DFT results

DFT (r2SCAN) run on monoclinic MoNi2Rh6 (C2/m, #12) finished: ⟨V_Bader⟩(Mo) = 12.4 Å^3, ⟨V_Bader⟩(Ni) = 10.7 Å^3, ⟨V_Bader⟩(Rh) = 14.2 Å^3
DFT (r2SCAN) run on LaMg2Ag2Sn2 (R-3m) finished: unscreened plasma energy of the conduction electrons = 4.01 eV, unscreened plasma energy (minimum over polarisation directions) = 3.95 eV, lowest-energy plasmon = 11.98 eV, solar absorptance of an opaque sample = 49 %, visible light transmittance of a 10 nm film = 22 %, hyperbolic bandwidth = 0.00 eV
r2SCAN shifted to the HSE06 gap run on orthorhombic CsCdInF6 (Imma, #74) finished: static refractive index n(0) = 1.46, high-frequency dielectric constant = 2.12, refractive index at 589 nm = 1.47, birefringence in the long-wavelength limit = 0.006, birefringence at 589 nm = 0.006, reciprocal dispersive power = 72
DFT (r2SCAN) run on ScFe6Sn6 (P6/mmm) finished: formation enthalpy = -0.06 eV/atom
DFT (r2SCAN) run on tetragonal La2NiIr3Ga4 (P-4m2, #115) finished: shear modulus = 31.2 GPa, Young's modulus = 86.8 GPa, Poisson's ratio = 0.39, crystallographic density Dx = 10.6 g/cm3, B = 134 GPa, AU = 0.46
DFT (r2SCAN) run on orthorhombic BaGe2O2N2 (Pbcn, #60) finished: rate of change of the band gap with pressure = 19.2 meV/GPa, calculated dE_g/d ln V = -1.65 eV, calculated volume deformation potential of the minimum direct band gap = -1.90 eV, B = 86.1 GPa
r2SCAN+rVV10 run on rhombohedral Rb8OBr3Cl3 (R-3m, #166) finished: 4p orbital population per Rb atom (occupied states) = 6.0, occupied Rb 4p band centre relative to the VBM = -11.11 eV, 2p orbital population per O atom (occupied states) = 5.4, occupied O 2p band centre relative to the VBM = 0.00 eV, 4p orbital population per Br atom (occupied states) = 5.8, occupied Br 4p band centre relative to the VBM = -2.97 eV
r2SCAN+U+rVV10 run on rhombohedral Rb2TlFeCl6 (R-3m, #166) finished: electron effective mass m* = 26.00 m_e
DFT (r2SCAN) run on tetragonal BaCaGa (P4/nmm, #129) finished: volume-normalized absorption cross section of a small nanosphere in water (400–700 nm) = 22 μm²/μm³, volume-normalized absorption cross section of a small nanosphere in water (700–1350 nm) = 6.4 μm²/μm³
DFT (r2SCAN) run on tetragonal CeMn2Si2 (I4/mmm, #139) finished: ε1 at 633 nm = 11, ε″(633 nm) = 21
DFT (r2SCAN) run on rhombohedral Li8TcO6 (R-3, #148) finished: Vzz(Tc) = -1.09 ×10²¹ V/m², asymmetry parameter of the electric field gradient at Tc = 0.04, absolute value of the nuclear quadrupole coupling constant of technetium = 3.40 MHz, highest NQR transition frequency for Tc = 0.567 MHz, Vzz(O) = 4.74 ×10²¹ V/m², asymmetry parameter of the electric field gradient at O = 0.21
DFT (r2SCAN) run on Mg8RhIr2 (Immm) finished: electronic density of states at the Fermi level N(EF) = 0.38 per eV per atom